Calculated properties

Compound  System  Method  Wiberg bond index (WBI) for the Si-N bond to the departing group  IAO net charge q(Si) of the central atom [e]  IAO charge q(N) of the leaving atom [e]
the second intermediate in the aqueous cleavage of the Si-N bond of Si(OSiH3)(NH2)2-NHSiH3 (a cluster model of silicon oxynitride) by OH⁻  3 further explicit waters, etchant at 1 mol/L, associative path; at this point: adduct  ωB97M-V/SMD//B3LYP-D4  0.40  1.74  -0.97
the first intermediate in the aqueous cleavage of the Si-N bond of Si(NH2)2(OH)-NHSiH3 (a cluster model of silicon nitride) by H2O2 (keeping its O-O bond)  3 further explicit waters, etchant at 1 mol/L, associative path; at this point: adduct  ωB97M-V/SMD//B3LYP-D4  0.76  1.75  -1.18